Computed values

RPBE on rescaled r2SCAN geometries gives Ti on one Ru site paired with F displaced from the center of a second, vacant Ru site in Ru (space group P6_3/mmc) (96-site supercell, 3.44 Å apart, on lattice sites 3.79 Å apart, sharing 2 host neighbours, F beside 3 Ru) (remark: the same calculation in r2SCAN missed its lab check on indium's pairs in Cu and Ag; may include binding to the vacancy beside F; the interaction reaches far, so further shells and periodic images may matter) an E_b (positive if bound) of -0.065 eV.

RPBE on rescaled r2SCAN geometries gives a pair of substitutional Cu and Cl atoms on the Mo sublattice of Mo (space group Im-3m) (108-site supercell, 2.60 Å apart, on lattice sites 2.73 Å apart, sharing 1 host neighbour) (remark: the same calculation in r2SCAN missed its lab check on indium's pairs in Cu and Ag) an E_b (positive if bound) of 0.182 eV.